Computed values

Calculations on SnGa<sub>6</sub>ZnCu<sub>16</sub>B<sub>8</sub>S<sub>32</sub> [P-4] with r²SCANh yield a calculated E<sub>g</sub> of 1.8 eV. With r²SCAN, we obtain for the (103) surface of Na3Ca2SbO6 [Fddd] an IP of 4.5 eV. Calculations on AgTaMoS4 [Pmma] with r²SCAN+rVV10 yield a mass per unit volume of 6.18 g/cm³, a formation energy with respect to competing phases of 20 meV atom⁻¹ and a cohesive energy of 5.19 eV/atom. With r²SCAN+rVV10, we obtain for Mo<sub>3</sub>Hg<sub>2</sub>I<sub>7</sub>Br [P-1] an elongation of the equilibrium crystal shape of 1.35, a particle flatness (Wulff model) of 1.34, a dominant facet family's share of the equilibrium crystal shape (ECS) area of 35 %, a weighted surface energy of the Wulff shape of 0.16 J/m², an energy of formation of a 5 nm nanocrystal of -0.375 eV/atom and a Wadell sphericity of the Wulff polyhedron of 0.86.